Calculations on the Ge–H bond of the SiGe model cluster GeH(SiH3)2–H oxidized by aqueous H2O2 in the presence of HCl (extra explicit H2O: 3, etchant: 1 M and preassociated, oxidation: single-step) with r2SCAN-D4/SMD//B3LYP-D4 (remark: this method missed its lab check; the change with temperature is unreliable; B3LYP-D4 and ωB97M-V disagree, so the saddle may be misplaced; ωB97M-V's barriers for Ge and SiGe are far above those from measured etch rates) yield a log10 of the pseudo-first-order Eyring rate constant per bond in s⁻¹ at 80 °C and 1 mol/L preassociated etchant of 0.3.

With ωB97M-V/C-PCM//B3LYP-D4, we obtain for the aqueous cleavage of the Si-C bond of SiF3-CH2F (a cluster model of a low-k film, as made or after a plasma) by F⁻ (3 added explicit waters, c(etchant) = 1 mol/L, along the associative path) (remark: this method missed its lab check; the change with temperature is unreliable) a log10 of the Eyring rate constant per bond (s⁻¹) at 80 °C and 1 M etchant of -4.3.

With PBE0-D3(BJ)/SMD//B3LYP-D4, we obtain for B–N bond rupture of B(NH2)(OH)–NHB(NH2)2, a boron nitride cluster model, by water-solvated H3PO4 (3 added explicit waters, c(etchant) = 1 mol/L, along the associative path) (remark: this method missed its lab check; the change with temperature is unreliable; probably overstates the barrier, as another protonated group would leave first) a log10 of the Eyring rate constant per bond (s⁻¹) at 80 °C and 1 M etchant of 6.0 and a log10 of the Eyring rate constant per bond (s⁻¹) at 160 °C and 1 M etchant of 6.9.

Calculations on the aqueous cleavage of the Ge-O bond of GeH2(GeH3)-OH (a cluster model of germanium) by OH⁻ (3 added explicit waters, c(etchant) = 1 mol/L, along the associative path) with ωB97M-V/C-PCM//B3LYP-D4 (remark: this method missed its lab check; the change with temperature is unreliable) yield a log10 of the Eyring rate constant per bond (s⁻¹) at 80 °C and 1 M etchant of 6.1.

Calculations on OH⁻-mediated Si–N bond breaking in the Si(NH2)3-NH2 cluster model of silicon nitride in water (+1 explicit H2O, [etchant] = 1 M, associative route) with LC-ωPBE-D3(BJ)/SMD//B3LYP-D4 (remark: this method missed its lab check; the change with temperature is unreliable; with so few waters the barrier may be far off; ωB97M-V's Si-N barriers are far below those from measured etch rates) yield a log10 of the Eyring rate constant per bond (s⁻¹) at 80 °C and 1 M etchant of 1.3.

With ωB97M-V/C-PCM//B3LYP-D4, we obtain for the reaction of Si(NHSiH3)(NH2)2-NH2 (Si3N4 cluster model) with two HF in water to break the Si–N bond (reactants plus 3 explicit H2O, preformed etchant complex conc. 1 M, associative mechanism) (remark: this method missed its lab check; the change with temperature is unreliable; ωB97M-V's Si-N barriers are far below those from measured etch rates) a log10 of the pseudo-first-order Eyring rate constant per bond in s⁻¹ at 80 °C and 1 mol/L preassociated etchant of 5.6.

Calculations on water attack on cluster-modeled SiGe (Si(GeH3)3-OH) with Si-O bond rupture in aqueous solution (in neat water with 3 additional explicit waters, associative route) with r2SCAN-D4/SMD//B3LYP-D4 (remark: this method missed its lab check; the change with temperature is unreliable) yield a base-10 logarithm of the per-bond Eyring rate (s⁻¹) in neat water at 80 °C of 0.8 and a base-10 logarithm of the per-bond Eyring rate (s⁻¹) in neat water at 160 °C of 1.4.

With LC-ωPBE-D3(BJ)/SMD//B3LYP-D4, we obtain for the aqueous cleavage of the Hf-O bond of Hf(OH)3-OZr(OH)3 (a cluster model of doped or mixed HfO2) by F⁻ (pathway with the entering group first bound to the metal, at 1 M etchant with 3 more explicit waters) (remark: this method missed its lab check; the metal has fewer neighbors than in many solids, so may react far more easily than its film; the metal may hold too few waters; ωB97M-V's barriers on metals are below measured ones; forms with a further bridge, which can be much lower, were left out) a log10 of the Eyring rate constant per bond (s⁻¹) at 25 °C and 1 M etchant of 2.7.

With LC-ωPBE-D3(BJ)/SMD//B3LYP-D4, we obtain for breaking of the Si-N bond of SiF2-NH in the cyclic cluster SiF2NH(SiH2NH) (Si3N4 model) by the F⁻ anion in aqueous medium (3 added explicit waters, c(etchant) = 1 mol/L, along the associative path) (remark: this method missed its lab check; the change with temperature is unreliable; ωB97M-V's Si-N barriers are far below those from measured etch rates) a log10 of the Eyring rate constant per bond (s⁻¹) at 80 °C and 1 M etchant of 6.0.